Computed values

r2SCAN gives KPtTl (F-43m) a density of 7.69 g/cm³, an energy above competing phases of 253 meV/atom and a states at Fermi level of 0.50 per eV per atom.

r2SCAN predicts that PtZrP (#187) has a density of 10.33 g/cm³, an energy above competing phases of 61 meV/atom, a cohesive energy of 6.14 eV/atom and a states at Fermi level of 0.57 per eV per atom.

r2SCAN predicts that Mo6NaS8 (#147) has a density of 5.64 g/cm³, an energy above competing phases of 161 meV/atom, a cohesive energy of 4.63 eV/atom and a states at Fermi level of 0.64 per eV per atom.

r2SCAN predicts that TiCs2P2 (#72) has a density of 3.52 g/cm³, an energy above competing phases of -65 meV/atom and a cohesive energy of 3.39 eV/atom.